CuMnPt2O7 [P-1] by r2SCAN+U (remark: the magnetic order is undecided) => largest atom-resolved magnetic moment 2.64 Bohr magnetons, net magnetization 0.20 T, energy advantage of parallel spin alignment over the best alternative arrangement -17 meV per magnetic atom
Cs2HgSnTe4 [P4/nbm] by Boltzmann equation in r2SCAN+rVV10 => fraction of the phonon thermal conductivity carried by interband tunneling at 300 K (r2SCAN BTE) 14.00 %, lattice thermal conductivity anisotropy ratio κ_max/κ_min at 300 K (BTE, r2SCAN) 1.67, minimum over directions of the lattice thermal conductivity κ_l at 300 K from r2SCAN Boltzmann transport 0.50 W/m·K, mean ratio of phonon line width to phonon frequency at 300 K (DFT-BTE, r2SCAN) 4.10 %, mean phonon thermal conductivity κ_ph at 300 K calculated using r2SCAN with van der Waals corrections 0.61 W/m·K
Mg2ZnO3 [Immm] by r²SCAN => ΔH_f -2.50 eV per atom
ScTi2B4C [R-3m] by r²SCAN => density ρ 4.29 g/cm³, energy relative to the most stable decomposition products 2 meV per atom, cohesive energy 6.72 eV per atom, DOS(E_F) 0.21 per eV per atom
HgBeSe2 [I-42d] by HSE06 => theoretical E_gap 1.90 eV
Ti2Nb [P-3m1] by r2SCAN+rVV10 => shear modulus 27 GPa, Young's modulus 75 GPa
SrTeO3 [C2/c] by HSE06 => ΔH_f -1.95 eV per atom
Tl2InSbSe4 [R-3m], (0001) surface by r²SCAN => surface formation energy 0.20 J/m²
YTh4N5 (10-17) [R-3m] by r²SCAN => surface formation energy 1.28 J/m²
AgTaO3 [R-3c] by G0W0@r2SCAN (with r2SCAN's spin-orbit coupling added) => theoretical spin-orbit-corrected G0W0 minimum direct gap 3.64 eV, theoretical difference between the direct and fundamental band gaps (G0W0+SOC) 0.04 eV
Ba2HfSi2O8 [P-3] by r²SCAN => ΔH_f -3.33 eV per atom
Co3NiSi8 [Pm-3m] by r²SCAN => density ρ 5.07 g/cm³, energy relative to the most stable decomposition products -10 meV per atom, cohesive energy 5.10 eV per atom, DOS(E_F) 0.26 per eV per atom